SiTi2 (I4/mcm), (1 0 0) face, top layer Ti, then Si
functional: r2SCAN meta-GGA
average surface stress (fxx + fyy)/2 (positive in tension): 0.1 N/m

AlPdPt2 (Fmmm), (1 1 1) face, top layer Pt, then PtAl
functional: r2SCAN meta-GGA
average surface stress (fxx + fyy)/2 (positive in tension): 2.2 N/m